Calculated properties

Formula, Space group, Method, Result
Ti4AsN2, #63, r2SCAN, heat of formation -1.5 eV/atom
Au6HfMg5, #71, r2SCAN, DOS at E_F 0.34 per eV per atom
ZrTiCo, P21/m, r2SCAN, colour parameter L* 78; CIELAB red-green coordinate a* 0.00; yellowness (b*) 1; chroma C* 2
Li2Pb2CuB4O10, C2/c, r²SCAN+U, energy above the ground-state hull 3 meV per atom; volumetric mass density 5.03 g/cc; ΔE_f with SOC -2.176 eV/atom
K5AuO2, Cmcm, r²SCAN+rVV10, heat of formation -0.9 eV/atom
Ti4GeP6O24, #146, r²SCAN+U, heat of formation -2.7 eV/atom
Ni3Li2TeO8, #12, r²SCAN+U, n(O 2p) per atom summed over filled states 5.1; barycentre of the filled part of the O 2p band referenced to the valence band edge E_v -3.63 eV
Li2UAt6, P-31m, r²SCAN+rVV10 shifted to the HSE06 gap, calculated absorption onset relative to the band gap 0.06 eV; lowest photon energy with direct absorption coefficient α_dir ≥ 10 μm⁻¹ 2.91 eV; optical absorption coefficient for vertical transitions at a wavelength of 589 nm 0.00 per μm; ideal PCE at 0.5 μm absorber thickness (direct transitions only) 12.7 %
Sc5Re8Si12, Amm2, r2SCAN, mean atomic volume 15 Å³/atom
C34H20F4O2, P-1, HSE06, calculated VBM–CBM gap 1.6 eV
Pd4Ca2GeSb3, #115, r2SCAN, absorption cross section per unit volume of a small sphere in water from 400 to 700 nm 31 μm²/μm³; absorption cross section per unit volume of a small sphere in water from 700 to 1350 nm 5.4 μm²/μm³
La5Co2Al2, Pbam, r2SCAN, C11 60.7 GPa; C12 33.1 GPa; C13 36.2 GPa; C22 74.6 GPa; C23 37.3 GPa; C33 102 GPa
BeIr2Gd2, #71, r2SCAN, average interband contribution to Im(ε) in the 800–2500 nm range 28
Yb2WO6, P2/c, r2SCAN, absolute local spin moment on Yb including SOC 0.86 μB; net μ_spin (SOC) 1.84 μB per formula unit
Al12Zn3Mg, #123, r2SCAN, n(Zn 3d) per atom summed over filled states 9.9; E_F-referenced center of mass of the occupied Zn 3d partial DOS -7.92 eV; n(Al 3p) per atom summed over filled states 2.3; E_F-referenced center of mass of the occupied Al 3p partial DOS -4.36 eV
PbCs2I4, #12, r²SCAN+rVV10, electron density-of-states effective mass 1.5 m_e; N_c at 300 K 4.6e+19 cm^-3; spacing of the two lowest CBs 0.85 eV; m_h* 1.4 m_e; m_dh* 4.3 m_e; effective density of states in the valence band at 300 K 2.3e+20 cm^-3